First-principles data

LaNiBi (space group F-43m); r2SCAN meta-GGA; mass density 8.96 g/cm^3; energy above the convex hull of competing phases 115 meV/atom; atomisation energy per atom 4.38 eV/atom
Hf-Ti-Bi compound Hf3TiBi5 (space group P63/mcm); r2SCAN+rVV10; enthalpy of formation -0.03 eV/atom
Tb4N2Se3 (space group C2/m); r2SCAN meta-GGA (remark: 4f moments left out); total magnetic moment per atom 0.00 μB/atom
Fe3Co4RhB2 (iron cobalt rhodium boride) (space group P4/mbm); DFT (PBE); enthalpy of formation -0.14 eV/atom
YMn2O6H (space group Cm); r2SCAN+rVV10; cell volume per atom 10.1 Å³ per atom
Sc2Pb (space group P4/nmm); r2SCAN meta-GGA; cell volume per atom 24.4 Å³ per atom
ZnIn2Se4 (zinc indium selenide) (space group I-4); r2SCANh; theoretical lowest direct bandgap 2.05 eV; mass density 5.30 g/cm^3; energy above the convex hull of competing phases -21 meV/atom; vs experiment: smallest direct gap = 1.82 eV (thiogallate, 300 K, optical), density = 5.36 g/cm³ (direct experimental density, not x-ray)
KAgZnF4 (space group I4mm); HSE06 hybrid DFT; theoretical lowest direct bandgap 4.83 eV; mass density 4.59 g/cm^3; energy above the convex hull of competing phases 40 meV/atom